the reaction Si(CH3)3* → Si(CH3)2* + CH3* on W(110); RPBE//rev-vdW-DF2; E$_{TS}$ − E$_{IS}$, with the adsorbed reactant as initial state 0.51 eV
lone indium (In) atom on free-standing monolayer h-BN with a six-atom vacancy (one ring) singly H-terminated at each of 6 rim atoms, relaxed adsorption geometry; r2SCAN+rVV10; In Bader charge 0.23 e; In magnetic moment (Hirshfeld) 0.60 Bohr magnetons; spin moment of the whole cell (N↑ − N↓) 1 Bohr magnetons; shortest indium–nitrogen distance 2.78 Å; shortest indium–boron distance 2.82 Å
glassy phosphosilicate network of composition Si$_{32}$P$_4$O$_{74}$ with 0.125 P atoms per Si, one Cl2 molecule; transition-state theory on r2SCAN on r2SCAN+rVV10 geometries (remark: not checked against measurements; the glass is a bond-switching model; uncertain by an order of magnitude or more; a real film may be far more permeable; in some cells what the saddle joins is unconfirmed, or the top is approximate, as no saddle converged, or the gas only turns or shifts at the saddle); common logarithm of the infinite-dilution permeability in mol m⁻¹ s⁻¹ Pa⁻¹ at T = 25 °C (median of 5 supercells) -50.2; common logarithm of the infinite-dilution permeability in mol m⁻¹ s⁻¹ Pa⁻¹ at T = 200 °C (median of 5 supercells) -37.5; common logarithm of the infinite-dilution permeability in mol m⁻¹ s⁻¹ Pa⁻¹ at T = 400 °C (median of 5 supercells) -31.1; common logarithm of the infinite-dilution permeability in mol m⁻¹ s⁻¹ Pa⁻¹ at T = 900 °C (median of 5 supercells) -24.4
elementary step CO_ads → C$_{ads}$ + O_ads at the Si-terminated CoSi$_2$(111) surface; rev-vdW-DF2 (remark: the surface itself rearranges; a much lower path may exist); d(C–O) at the transition state for the bond being cleaved 1.89 Å; abs(ν$_{imag}$) at the TS, rigid slab 355 1/cm; net atomic Bader charges summed over the adsorbate in the transition state -2.63 e; E$_{ZPE}$(TS) − E$_{ZPE}$(IS) -0.05 eV
the reaction SiH3CH3* → SiH2CH3* + H* on Si-terminated tetragonal MoSi2(112) precovered with 14.5 F per nm², 1.24 nm² cell; harmonic transition-state theory on RPBE//rev-vdW-DF2 (remark: the surface itself rearranges; the layer has a lower arrangement that the search missed; the layer rearranges into a higher form than its reference, and a lower one may exist; may include a further rebuilding of the surface; the reactant is unbound in this method, so this means little); log10(k$_1$/s⁻¹), forward step, T = 200 °C -3.9; log10(k$_1$/s⁻¹), forward step, T = 300 °C -1.3; log10(k$_1$/s⁻¹), forward step, T = 400 °C 0.5
gaseous AlMe2(NH2), name: amidodimethylaluminium; ωB97X-D3(BJ); distance from central Al to ligand C 1.955 Å; Al–N distance 1.777 Å; θ(C–Al–C) 123 °; angle subtended at Al by C and N 119 °
amorphous In-Ga-Zn-O (In:Ga:Zn = 1:3:6), H atom (neighbours Ga at 1.53 Å (which has 3 O); nearest O at 2.72 and 2.78 Å; H at 2.01 Å) at an O vacancy holding two H (charge 0; as two H on metals; the missing O was bonded to 1 In, 1 Ga and 1 Zn; nearest metals Ga at 2.2 Å, Zn at 2.2 Å, In at 2.3 Å, Zn at 3.3 Å and Zn at 3.5 Å); DFT (r2SCAN) (remark: such values missed their lab check, which had only other elements; a learned potential made the glass); ²H C_Q 0.083 MHz; quadrupole asymmetry parameter η 0.01
gaseous B(SMe)3, name: tris(methanethiolato)borane; ωB97M-V//ωB97X-D3(BJ) (remark: not checked against measurements; the ion is at best metastable); AEA -0.37 eV; VDE (anion) 0.76 eV